First-principles data

compound & symmetry & case & functional & remark & result \\
\hline
ligand exchange reaction [Co(H2O)6]²⁺ + NH3 → [Co(NH3)(H2O)5]²⁺ + H2O in water & - & - & ωB97M-V/C-PCM//B3LYP-D4 with no outer waters & the same calculation in ωB97M-V/SMD missed its lab check & log10 of the binding constant at 25 °C 5.0 \\
clean Mo(110) & - & ordered monolayer of the phosphonic acid C18H39O3P (R-PO(OH)2 → RPO3H* + ½ H2, R = octadecyl), Γ = 3.58 molecules nm⁻², 1/cell & optB88-vdW on rev-vdW-DF2 geometries & this kind of calculation missed its lab check; such changes were mostly too negative; noisy by about 0.05 eV & change in work function on coating -1.84 eV \\
wurtzite AlN doped with Sc (25% of all cation sites), with the dopants filling adjacent c-planes in sequence & - & zero stress, Al36Sc12N48 supercell, lowest-energy unconstrained polarization switching path found for 48 formula units & HSE06 on r2SCAN+rVV10 geometries & not checked against measurements & switching barrier 63.7 meV per formula unit \\
a bilayer of PtSSe (S-Pt-Se from the bottom) on H-MoTe2 in AbA BaC stacking & - & sites lettered from the bottom, anions in capitals, strained to a common lattice & r2SCAN+rVV10 & not checked against measurements & interlayer spacing between the facing atomic planes 3.234 Å; electrostatic potential step (vacuum above minus below) 424.3 mV; interlayer shear mode of rigid layers 15.2 cm-1; interlayer breathing mode of rigid layers 26.9 cm-1; electron transfer from the lower layer to the upper 9.47 ×10¹² cm⁻² \\
2-atom Cu cluster on TiN(111), with a full layer of O in the places of the next N, and H on one O in three & - & most stable configuration found, no reaction with the surface & RPBE & the same calculation in r2SCAN+rVV10 missed its lab check; an idealized termination & energy per atom relative to the bulk metal 1.66 eV; binding energy per atom against free atoms (positive if bound) 1.38 eV \\
a-SiOₓ (x = 1.5, Si44O66 model) & - & reaction Si-O + H2O → Si-OH + H-O of one molecule with one Si-O bond, cleavage of one 1.65 Å bond selected for a low-lying TS, attacked Si coordinated to 3 O and 1 Si, departing O to 2 Si, bond angle 121° at that O & r2SCAN+rVV10 & this method missed its lab check on reaction energies; the glass is a bond-switching model & free energy of reaction (each gas at 1 bar, 25 °C) 0.33 eV; free energy of reaction (each gas at 1 bar, 400 °C) 0.95 eV; free energy of reaction (each gas at 1 bar, 900 °C) 1.72 eV \\
the aqueous cleavage of the Ge-H bond of Ge(GeH3)2(OH)-H (a cluster model of germanium) by F⁻ & - & 3 further explicit waters, etchant at 1 mol/L, direct path with no adduct & ωB97M-V/C-PCM//B3LYP-D4 & this method missed its lab check & Gibbs energy of the reactant complex relative to the separated reactants (25 °C) 28.0 kJ/mol; Gibbs energy of the intermediate relative to the separated reactants (with the bond broken and a new group on the center, 25 °C) 140.1 kJ/mol; Gibbs energy of the second transition state relative to the separated reactants (H transfer, 25 °C) 142.4 kJ/mol; Gibbs energy of the product complex relative to the separated reactants (25 °C) 35.2 kJ/mol \\
alpha-quartz SiO2 & P3221 & Sn on Si's site next to interstitial O, charge +2, spin 1, about C1 symmetry, nucleus: O with 1 Si at 1.62 Å and 1 Sn at 1.94 Å, 2.61 Å from the atom with the most spin & HSE06 & - & isotropic ¹⁷O hyperfine coupling a -2.72 MHz; axial ¹⁷O hyperfine coupling b (A∥ = a + 2b) -2.26 MHz; quadrupole coupling eQVzz/h of ¹⁷O -5.88 MHz; field-gradient asymmetry η 0.45; net spin on the atom (in its Voronoi cell) 0.022 electrons; net s spin on the atom (in its PAW sphere) 0.001 electrons \\
bare W(100) & - & one impact of a neutral 15 eV He atom, incident along the normal, on a line that passes 0.70 Å from W at the top and 1.57 Å from W 1.5 Å below the top, slab at 0 K & r2SCAN molecular dynamics & one trajectory, not a mean & kinetic energy of the atoms that stay (at the run's end, after 113 fs) 0.20 eV; gain in potential energy (at the run's end, after 113 fs) 0.39 eV; energy carried off by the damping that stands for the surrounding solid (at the run's end, after 113 fs) 0.02 eV \\
amorphous mixed oxide of indium, gallium and zinc in the atomic proportions 2:3:1 & - & metal with the most spin at an O vacancy holding one H (charge 0; with one electron trapped on metals) & r2SCAN & not checked against measurements; a learned potential made the glass; this method's Ga and In couplings were 30 to 70% too small in two measured radicals; the isotropic part lacks core polarization; such forms are almost never the stable ones; some sites may ionize in a larger cell & isotropic ¹¹⁵In hyperfine coupling (mean over 4 sites where that is In) 3429 MHz; isotropic ¹¹⁵In hyperfine coupling (lowest of 4 sites where that is In) 1650 MHz; isotropic ¹¹⁵In hyperfine coupling (highest of 4 sites where that is In) 5739 MHz; scatter (1σ) of the isotropic ¹¹⁵In hyperfine coupling (over 4 sites where that is In) 1939 MHz; isotropic ⁶⁹Ga hyperfine coupling (mean over 4 sites where that is Ga) 2054 MHz; isotropic ⁶⁹Ga hyperfine coupling (lowest of 4 sites where that is Ga) 1492 MHz \\
Si(001)-(2×1):Cl with a single C atom directly beneath the reaction site & - & reaction GeH4(g) + Cl* → H* + GeH3Cl(g) (exchange with a surface group; the two bonds swap partners) at a surface Si atom, A = 2.36 nm² per surface cell & transition-state theory on HSE06-D3(BJ)//r2SCAN+rVV10 & not checked against measurements & log10 of the rate of crossing the barrier in s⁻¹ (from the gas at 1 Torr, per free site, 400 °C) -7.7; log10 of the rate of crossing the barrier in s⁻¹ (from the gas at 1 Torr, per free site, 600 °C) -5.3; log10 of the rate of crossing the barrier in s⁻¹ (from the gas at 1 Torr, per free site, 800 °C) -3.7; log10 of the rate of crossing the barrier in s⁻¹ (from the gas at 1 Torr, per free site, 1000 °C) -2.6; log10 of the rate constant of crossing the barrier in s⁻¹ (from the adsorbed state, 400 °C) -0.3 \\
diamond (C) & - & substitutional Mo & r2SCAN with HSE06 band edges & less sure for a partly filled d or f shell; the host's gap may be too narrow & transition level above valence band (+1/0) 0.88 eV; transition level below conduction band (+1/0) 4.42 eV \\
CsCl-type ZrOs & - & r²SCAN geometry & r2SCAN + Boltzmann transport with a constant relaxation time & this method missed its lab check on Hall coefficients for a constant mean free path & ordinary weak-field Hall coefficient at 295 K (negative if electron-like) 5.19 ×10⁻¹⁰ m³/C \\
the reaction OCH(O)NCHO* → NCHO* + HCOO* on Cu(111) & - & - & rev-vdW-DF2 & not checked against measurements & reaction energy (each species adsorbed separately) -0.48 eV \\
clean Cu(111) vs. amorphous HfO2 with 6.7 OH/nm² & - & initial uptake of trichloro(cyclopentadienyl)hafnium with no inhibitor, 10 Pa precursor partial pressure & transition-state theory on r2SCAN+rVV10 (no better than guessing on published processes) & this method missed its lab check on sticking probabilities; first steps on ideal surfaces, not a film's selectivity; one patch of a glass that a learned potential made; the limits are for a further step that takes 1 s or no time; this approach missed its lab check on selectivity; uptake on HfO2 may be too high & lower limit of log10 of the uptake rate on Cu(111) over that on HfO2 (150 °C) -2.9; lower limit of log10 of the uptake rate on Cu(111) over that on HfO2 (250 °C) -5.7; lower limit of log10 of the uptake rate on Cu(111) over that on HfO2 (350 °C) -7.6; upper limit of log10 of the uptake rate on Cu(111) over that on HfO2 (150 °C) 0.0; upper limit of log10 of the uptake rate on Cu(111) over that on HfO2 (250 °C) 0.0; upper limit of log10 of the uptake rate on Cu(111) over that on HfO2 (350 °C) 0.0 \\
the reaction HCN* → CH* + N* on Si-terminated C49-TiSi2(021) (axes a < c < b) & - & - & optB88-vdW//rev-vdW-DF2 & the same calculation in rev-vdW-DF2 missed its lab check & activation barrier from the adsorbed reactant 0.79 eV; energy of the transition state relative to the gas-phase reactant -1.12 eV \\
clean Si(001)-(2×1) surface & - & reaction Si2H6(g) → Si2H5* + H* (dissociative adsorption) at neighbouring atoms of two dimers in one row (bare Ge and bare Ge), A = 2.36 nm² per surface cell & r2SCAN+rVV10 & a state with two lone dangling bonds may have a lower, spin-polarized form & length of the new Si-Ge bond in the product 2.38 Å; length of the new H-Ge bond in the product 1.53 Å \\
CH2CN(CH2)CH2 on Si-terminated NiSi2(111) & - & - & optB88-vdW//rev-vdW-DF2 & the same calculation in rev-vdW-DF2 missed its lab check & formation energy (against CH4(g), NH3(g) and H2(g)) 4.33 eV \\
the gas-phase dissociative electron attachment e⁻ + Si2H6 → SiH3⁻ + SiH3 & - & - & B2GP-PLYP-D3(BJ)//ωB97X-D3(BJ) & not checked against measurements & thermochemical threshold energy at 0 K 1.96 eV \\
CdTe & F-43m & coherent twin interface on the (111) plane, rotation twin, 2% biaxial tensile strain in the plane & HSE06 on r2SCAN geometries & - & step in an electron's potential energy across the fault (going towards the cation face) 0.017 eV \\
OH⁻-induced rupture of the Ge–H bond of Ge(OH)3-H in aqueous media & - & 3 additional explicit H₂O, etchant at 1 mol L⁻¹, alternative pathway (associative) rather than the lowest found & PBE0-D3(BJ)/SMD//B3LYP-D4 & this method missed its lab check; ωB97M-V's barriers for Ge and SiGe are far above those from measured etch rates & Gibbs energy barrier at 25 °C (largest rise from the reactants or any minimum reached first) 102.2 kJ/mol \\
the reaction Ni(CH3)Cl* → NiCl* + CH3* on Al/Ni-terminated NiAl(110) & - & - & RPBE//rev-vdW-DF2 & this method puts whole depositions too far uphill & reaction energy (each species adsorbed separately) 0.45 eV \\
an isolated pair of neutral Zr and Tc atoms & - & lowest electronic state found, head-on collision, by centre-of-mass energy & scalar-relativistic PBE0 & not checked against measurements & distance of closest approach (at 1000 eV) 0.665 Å; distance of closest approach (at 3000 eV) 0.4726 Å \\
wurtzite AlN & P6_3mc & C substitutional on N neighboring a Li substitutional on Al, most favourable atomic arrangement for each defect charge & DD-r2SCAN & the pair may not be bound; not checked against measurements & relaxation volume (charge -3, Fermi level at the valence band top) 9.9 Å³; relaxation volume (charge -3, Fermi level at the conduction band bottom) -11.2 Å³; slope of the formation energy with tensile biaxial strain in the (001) plane (charge -3, Fermi level at the valence band top) -632 meV/%; slope of the formation energy with tensile strain under uniaxial stress along [100] (charge -3, Fermi level at the valence band top) -225 meV/% \\
La2CuGe6 & Amm2 & r2SCAN-optimized geometry with lattice parameters b < a < c & r2SCAN with spin–orbit coupling + Boltzmann transport with a constant mean free path & not checked against measurements & transverse orbital magnetoresistance Δρ/ρ (averaged over three axes, with field times mean free path at 100 T nm) 3.7 %; transverse orbital magnetoresistance Δρ/ρ (averaged over three axes, with field times mean free path at 1000 T nm) 94 %; longitudinal orbital magnetoresistance Δρ/ρ (averaged over three axes, with field times mean free path at 100 T nm) 1.5 %; longitudinal orbital magnetoresistance Δρ/ρ (averaged over three axes, with field times mean free path at 1000 T nm) 19 % \\
gaseous Ir(Me-amd) & - & name: (N,N'-dimethylacetamidinato)iridium & ωB97M-V//ωB97X-D3(BJ) & - & Ir 5d share of the orbital emptied by vertical ionization 78 %; N 2p share of the orbital emptied by vertical ionization 18 %; root-mean-square radius of the orbital emptied by vertical ionization 1.4 Å \\
aqueous cleavage of the Si-O bond of Si(OH)2-O in the ring Si(OH)2O(SiH2O) (a cluster model of strained SiO2) by F⁻ & - & with 3 extra explicit water molecules and 1 M etchant, via an associative route & ωB97M-V/C-PCM//B3LYP-D4 & this method missed its lab check & Gibbs energy of the reactant complex relative to the separated reactants (25 °C) 1.0 kJ/mol; Gibbs energy of the first transition state relative to the separated reactants (Si-F forms, 25 °C) 19.3 kJ/mol; Gibbs energy of the intermediate relative to the separated reactants (adduct, 25 °C) -37.1 kJ/mol; Gibbs energy of the second transition state relative to the separated reactants (Si-O breaks, 25 °C) -32.5 kJ/mol; Gibbs energy of the product complex relative to the separated reactants (25 °C) -82.6 kJ/mol \\
the gas-phase ligand exchange TaF5 + SiH2Cl2 → TaClF4 + SiH2ClF & - & - & PW6B95-D3(BJ)//ωB97X-D3(BJ) & not checked against measurements & reaction enthalpy at 298 K -15.8 kJ/mol \\
Rh(Me-amd)(CO)2 adsorbed on Rh(111) precovered with 23.5 B per nm² & - & 1.57 nm² cell, Me-amd: N,N'-dimethylacetamidinate & rev-vdW-DF2 & the surface itself rearranges; an adsorbed state may be short-lived; the layer has a lower arrangement that the search missed; the search may have missed a lower arrangement of the layer & net Bader charge on the adsorbate -2.39 e; work function change on adsorption -0.85 eV; highest harmonic wavenumber of the adsorbate 3060 cm-1 \\
clean monoclinic HfO2(-111) surface & - & one impact of a neutral 15 eV Ar atom, incident along the normal, on a line that passes 0.80 Å from O 1.2 Å below the top and 1.59 Å from Hf 1.2 Å below the top, slab at 0 K & r2SCAN molecular dynamics & not checked against measurements; one trajectory, not a mean & number of the slab's bonds left broken 0.00 \\
gas-phase reaction MoHCl3 → MoCl2 + HCl & - & - & transition-state theory on r2SCAN-D4//PBE0-D3(BJ) & not checked against measurements; the products need a change of spin & log10 of the high-pressure rate constant in s⁻¹ (200 °C) -14.6; log10 of the high-pressure rate constant in s⁻¹ (300 °C) -9.5; log10 of the high-pressure rate constant in s⁻¹ (400 °C) -5.9 \\
Pca2₁ ZrO2 with Ca on 3.12% and Nb on 6.25% of the cation sites & - & stress-free, Zr29Nb2CaO64 SQS supercell, one configuration & r2SCAN+rVV10 & - & mean Born effective charge of Nb 6.27 e; mean Born effective charge of Zr 5.39 e; mean Born effective charge of Ca 2.59 e; mean Born effective charge of O -2.68 e \\